DFT results

## KEuGeS4 in #4
HSE06 results
spin moment of Eu: 6.15 μB

## europium indium phosphide (Eu3In2P4) in #58
BEEF-vdW results
spin moment of Eu: 6.82 μB

## KEuSiS4 in #4
r²SCAN+D4 results
spin moment of Eu: 6.35 μB

## europium gallium selenide (EuGa2Se4) in #70
rVV10 results
spin moment of Eu: 6.79 μB

## EuCd2P2 in P-3m1
r²SCAN+D4 results
spin moment of Eu: 6.83 μB

## rock-salt EuSe
RPBE results
spin moment of Eu: 6.83 μB
experiment: ordered moment = 6.96 μB (NaCl type, for Eu, extrapolated to 0 K)

## europium vanadium oxide (EuVO4) in #141
vdW-DF3-opt2 results
spin moment of Eu: 6.00 μB

## europium selenide (EuSe2) in #140
HSE06 results
spin moment of Eu: 6.93 μB

## EuZnGeS4 in #70
LDA results
spin moment of Eu: 6.65 μB

## EuF3 in Pnma
r²SCAN+D3 results
spin moment of Eu: 5.90 μB

## rock-salt EuTe in Fm-3m
vdW-DF2 results
spin moment of Eu: 6.89 μB
experiment: ordered moment = 6.94 μB (NaCl type, for Eu, extrapolated to 0 K)